Simulation summary

According to r2SCAN, a V(Al)⁰ center in AlAu3Ba4 (space group #25) (32-atom supercell) has a largest displacement of a host atom of 0.389 angstrom.
According to r2SCAN, a C(i)⁰ center in InPdTi2 (space group #123) (32-atom supercell) has a largest displacement of a host atom of 0.141 angstrom.
At the r2SCAN level, an Y(i)⁰ center in SnAu5Y6 (space group #65) (36-atom supercell) shows a largest displacement of a host atom of 1.376 angstrom.
According to HSE06, a H(i)⁰ center in HfCaLi2F8 (space group #82) (24-atom supercell) has a largest displacement of a host atom of 0.103 angstrom.